1. Ge vacancy near the relaxed Si₀.₂₅Ge₀.₇₅(001)/SiO₂ interface, Si₀.₂₅Ge₀.₇₅ side of interface 2, d = 3.3 Å, NN = 3 Ge + 1 Si: TASK (remark: one site in one model; a metastable level in HSE06; the defect moves or rebonds away from this site; its rebonding leaves an atom further out short of a bond; not converged with the cell's size; the same calculation in HSE06 missed its lab check) thermodynamic charge transition level ε(-3/-4) referenced to the Si₀.₂₅Ge₀.₇₅ valence band maximum 0.59 eV